Calculated properties

crystal & space group & case & functional & remark & result \\
\hline
Cu3Au-type Ir₃V & - & structure optimized with r2SCAN & DFT-r2SCAN & - & ballistic conductance per area (across the (001) plane) 0.714 ×10¹⁵ S/m²; ballistic conductance per area (across the (110) plane) 0.689 ×10¹⁵ S/m²; ballistic conductance per area (across the (111) plane) 0.704 ×10¹⁵ S/m² \\
Au2TiAl & Fm-3m & - & DFT-PBEsol & not checked against measurements; the lattice has imaginary phonons at 295 K in one or more functionals & ballistic conductance per area (across the (001) plane) 0.592 ×10¹⁵ S/m²; ballistic conductance per area (across the (110) plane) 0.613 ×10¹⁵ S/m²; ballistic conductance per area (across the (111) plane) 0.646 ×10¹⁵ S/m²; ballistic conductance per area (mean over all planes) 0.618 ×10¹⁵ S/m² \\
cubic Pb₃Y & Pm-3m & structure optimized with r2SCAN & r2SCAN+SOC & - & ballistic conductance per area (across the (001) plane) 0.572 ×10¹⁵ S/m²; ballistic conductance per area (across the (110) plane) 0.561 ×10¹⁵ S/m²; ballistic conductance per area (across the (111) plane) 0.553 ×10¹⁵ S/m² \\
YTe3 & Cmcm & r2SCAN structure, axes a < c < b & DFT-r2SCAN & without dispersion, so weakly bound layers or chains may lie too far apart & ballistic conductance per area (across the (111) plane) 0.404 ×10¹⁵ S/m² \\